First-principles data

According to r2SCAN+rVV10, the etch step (*O)3SiF + ClF3(g) → (*O)2SiF2 + *OClF2 (ClF3 breaking the Si-O back bond) on amorphous SiO2 with 4.1 OH per nm² (at the Si that starts bonded to F at 1.59, O at 1.60, O at 1.61 and O at 1.63 Å, whose 1.63 Å bond breaks, 1.45 nm² cell) (remark: one patch of a glass that a learned potential made; one site of one small amorphous model; the reference surface relaxed to a lower form; the surface is metastable, as it has a lower form) has a length of the new silicon–fluorine bond in the reaction product of 1.57 Å and a length of the new oxygen–chlorine bond in the reaction product of 1.72 Å.